Computed values

* gas-phase reaction HF + Si(CH3)(OSiH3)3 → CH4 + SiF(OSiH3)3, second reactant: a molecular model of a methyl; surface modeled: a low-k organosilicate: ωB97M-V//ωB97X-D3(BJ) κ_Eckart (highest TS, 100 °C) 1.5, κ_Eckart (highest TS, 200 °C) 1.3, κ_Eckart (highest TS, 300 °C) 1.2, κ_Eckart (highest TS, 400 °C) 1.1
* quartz (silica) in P3_221, trigonal, germanium dopant on a silicon site next to a tin dopant on a silicon site (Ge_Si–Sn_Si), charge 0, atom: O with 1 Ge at 1.74 Å and 1 Sn at 1.92 Å, 1.7 Å from the defect: r2SCAN ΔSCF (remark: such values missed their lab check) O 1s binding energy shift with respect to the pristine bulk -0.64 eV, initial-state contribution to the O 1s core-level shift relative to the perfect crystal 0.33 eV, final-state term of the O 1s CLS (referenced to the defect-free bulk) -0.97 eV
* NiAl in Pm-3m, free-standing 2.23 nm thick (110) film, 11 atomic layers, 300 K, current along [001]: PBEsol on rescaled r2SCAN geometries (remark: not checked against measurements) Sharvin conductance per unit width 27.5 G₀/nm, conductance per unit cross-section in the ballistic limit 0.958 ×10¹⁵ S/m², (G_bal/A)/(G_bal/A)_bulk 0.963, CRTA conductivity divided by the bulk value at identical τ 0.823
* reaction Ti(CH3)2Cp2(g) + 2 SiCl4(g) + 8 H2(g) → TiSi2(s) + 6 C2H4(g) + 8 HCl(g): ωB97M-V with measured sublimation enthalpies and rev-vdW-DF2's formation energy of the solid (remark: this method missed its lab check) ΔH_rxn(298 K) 6.60 eV
* perovskite-structured CaTiO3, (001) film clamped to the lattice of SrMoO3, space group Pmn21: r2SCAN+rVV10 (remark: not checked against measurements) average Ca bond length 2.497 Å, smallest nearest-neighbor distance around Ca 2.299 Å, Ca effective coordination number 7.6, maximum displacement d_max of Ca from its ideal site 0.32 Å, average Ti bond length 1.924 Å, smallest nearest-neighbor distance around Ti 1.857 Å
* gaseous Hf(CF3)Cl3, name: trichloro(trifluoromethyl)hafnium: binary-encounter-Bethe (BEB) theory on Hartree-Fock orbitals with an ωB97M-V threshold (remark: not checked against measurements; Hartree-Fock's electronic state may differ from DFT's) electron collisional ionisation rate coefficient in a Maxwellian plasma with kT_e = 2 eV 1.2e-16 m³/s, electron collisional ionisation rate coefficient in a Maxwellian plasma with kT_e = 3 eV 1.5e-15 m³/s, electron collisional ionisation rate coefficient in a Maxwellian plasma with kT_e = 5 eV 1.3e-14 m³/s, electron collisional ionisation rate coefficient in a Maxwellian plasma with kT_e = 10 eV 8.7e-14 m³/s
* HfF4 bulk phase in C2/c, etch reaction HfF4(s) + 2 CH3SH(g) → HfF2(SCH3)2(g) + 2 HF(g): RPBE//r2SCAN+rVV10 (remark: only r2SCAN+rVV10 has a lab check's verdict) overall reaction energy per removed atom 2.47 eV
* amorphous 10:1:1 indium-gallium-zinc oxide, O atom (bonded to 4 In at 2.15 to 2.26 Å), defect-free, melt-quenched sample 4: r2SCAN with semicore states (remark: such values missed their lab check; a learned potential made the glass) ¹⁷O quadrupolar coupling constant C_Q 2.14 MHz
* Si(001)-(2×1):H with a single C atom directly beneath the reaction site, reaction Si2H6(g) + H* → SiH3* + SiH4(g) (exchange with a surface group; the molecule's Si atom gives one of its own H atoms to the leaving group, and takes the surface's) at a surface Si atom, periodic surface cell, 2.36 nm²: r2SCAN+rVV10 d_Si-Si (new bond, final state) 2.35 Å, formed Si-H bond length in the final state (FS) 1.49 Å
* gas-phase oxidative addition Pt(CH3)2(cod) + NH3 → PtH(CH3)2(NH2)(cod), cod: 1,5-cyclooctadiene: ωB97M-V//ωB97X-D3(BJ) (remark: this method missed its lab check on transition metals' reaction enthalpies; the path may end in a higher isomer of the product) enthalpy change from reactants to products at 298 K 127.1 kJ mol⁻¹, reaction Gibbs energy ΔrG at 100 °C and 1 bar 183.6 kJ mol⁻¹, reaction Gibbs energy ΔrG at 200 °C and 1 bar 198.8 kJ mol⁻¹, reaction Gibbs energy ΔrG at 300 °C and 1 bar 213.9 kJ mol⁻¹, reaction Gibbs energy ΔrG at 400 °C and 1 bar 228.9 kJ mol⁻¹
* gallium phosphide (GaP), arsenic dopant on a phosphorus site (As_P), zero net charge: PBEsol As self-force constant (same in all directions) 12.2 eV/Å²
* zinc blende Al0.83Sc0.17N doped with 4.17% Y on the cation sites, zero stress, one Al38Sc8Y2N48 special quasirandom structure (SQS): PBEsol (remark: not checked against measurements) cell parameter a 4.490 Å
* clean Si(001)-2×1, band of the Si-Si stretch of SiH bonded to two Cl and Si (mixed with the motion of the slab's own bonds; symmetric Si-Cl stretch of Cl bonded to Si; one mode per cell) at the reacting site after the step SiH2Cl2(g) → SiHCl2* + H* (at the two atoms of one dimer (bare Si and bare Si)), 2.4 nm² cell: rev-vdW-DF2 (remark: the product may have lower forms) ν̃_harm 432 cm^-1
* Al vacancy on Al-terminated fluorite AuAl2(111), bulk-truncated surface, most stable termination: PBEsol (remark: not checked against measurements; this ideal face wouldn't be stable in equilibrium) effective formation energy at 300 °C relative to the stoichiometric bulk crystal 0.43 eV
* HF-mediated Al–N bond scission in aqueous [Al(OH)3–NH2]⁻ (cluster model for AlN in alkaline media), 3 additional explicit H₂O, etchant at 1 mol L⁻¹, path starting with binding of the new group at the metal center: DLPNO-CCSD(T)/CBS//B3LYP-D4 plus ωB97M-V/SMD solvation (remark: this method missed its lab check; the change with temperature is unreliable; the metal has fewer neighbors than in many solids, so may react far more easily than its film; the metal may hold too few waters; ωB97M-V's barriers on metals are below measured ones) log₁₀(k_TST/s⁻¹) per bond (80 °C, [etchant] = 1 M) 11.7
* H interstitial at the asymmetric 70° (10 -6 -4 1)/(8 -6 -2 -9) grain boundary in hcp Ru, 112 sites prescreened with a machine-learned potential, this one at rank 102 from the most stable, 0.99 solute atoms per square nanometre: RPBE (remark: not checked against measurements) segregation energy E_seg, referenced to the lowest-energy site in bulk Ru (negative means segregation is favorable) 0.38 eV
* reaction Ir(EtCp)(cod)(g) + 81/4 O2(g) → Ir(s) + 15 CO2(g) + 21/2 H2O(g), cod: 1,5-cyclooctadiene: optB88-vdW//rev-vdW-DF2 (remark: this method missed its lab check, putting depositions too far uphill) ZPE-uncorrected reaction energy (electronic energies only) -83.89 eV, reaction free energy at 200 °C with each gas at 1 bar -86.22 eV, reaction free energy at 300 °C with each gas at 1 bar -86.80 eV, reaction free energy at 400 °C with each gas at 1 bar -87.39 eV
* a-InGaZnO4 cooled at a rate of 270 × 10¹² K/s, O atom (bonded to 1 In and 3 Zn; 3.61 Å from the defect) at interstitial H (charge +1; as a hydroxyl; nearest metals Ga at 2.3 Å, Ga at 2.7 Å, Zn at 2.7 Å, In at 2.8 Å and Zn at 3.0 Å): LAK on r2SCAN geometries (remark: such values missed their lab check; a learned potential made the glass) ¹⁷O quadrupolar coupling constant C_Q 2.43 MHz
* amorphous 4:2:3 indium-gallium-zinc oxide, O atom (bonded to 3 In; 3.22 Å from the defect) at interstitial H (charge -1; as H on metal; nearest metals In at 1.9 Å, In at 1.9 Å, Zn at 3.5 Å, Zn at 3.5 Å and In at 3.6 Å): HSE06 on r2SCAN geometries (remark: such values missed their lab check; a learned potential made the glass; usually not the lowest form at this charge; includes a lasting rearrangement of the glass) ¹⁷O quadrupolar coupling constant C_Q 5.66 MHz
* Be-doped polar orthorhombic Hf0.5Zr0.5O2 (Pca2₁) with Be on 3.12% of cation sites and charge-compensating vacancies on 1.56% of O sites, coherently strained (111) film, +2% biaxial, disorder represented by one Zr16Hf15BeO63 quasirandom cell, single ferroelectric domain, 1-axis long, 3-axis parallel to the fluorite-referenced polarization: r2SCAN+rVV10 (remark: not checked against measurements) clamped-film piezoelectric coefficient d33,f along the film normal 2.25 pm/V
* free-standing pentagonal PdSe2 ML with P on one Se site: r2SCAN+rVV10 charge state with the lowest formation energy at midgap EF 0.00 e
* theta-alumina, aluminum vacancy (V_Al), charge +2, spin 3/2, on the Al site with 4 O at a mean 1.77 Å, about C1 symmetry, nucleus: O with 1 O at 1.32 Å and 2 Al at 1.92 to 2.10 Å, 5.35 Å from the atom with the most spin: PBEsol on HSE06 geometries (remark: a lower, rearranged state exists; the state is in doubt; the ground state is unsure) isotropic part of the ¹⁷O hyperfine tensor -4.97 MHz, anisotropic ¹⁷O hyperfine coupling constant b (A∥ = a + 2b) -17.6 MHz, nuclear quadrupole coupling constant of ¹⁷O -13.6 MHz, spin-up minus spin-down electron count in the atom's Voronoi cell 0.303 electrons
* a free-standing (10-10) film of 6 cation layers cut from wurtzite (P63mc) ZnO, 2×1 cell, with 1 × (O replaced by 2 Cl) on each face per 34 Å² cell: r2SCAN+rVV10 (remark: the same calculation in HSE06 missed its lab check; the k-mesh can miss a band edge) ionization energy from the bulk VBM averaged over both surfaces 7.14 eV
* amorphous 1:3:6 indium-gallium-zinc oxide, O atom (bonded to 2 Ga and 1 Zn; 3.46 Å from the defect) at an O vacancy holding two H (charge +2; as one H on metal and a hydroxyl; the missing O was bonded to 1 Ga and 3 Zn; nearest metals Ga at 1.8 Å, Zn at 2.1 Å, Zn at 2.3 Å, Zn at 2.8 Å and Zn at 3.3 Å): r2SCAN (remark: such values missed their lab check; a learned potential made the glass; the structure isn't a minimum in HSE06) ¹⁷O quadrupolar coupling constant C_Q 5.53 MHz, η (EFG) 0.76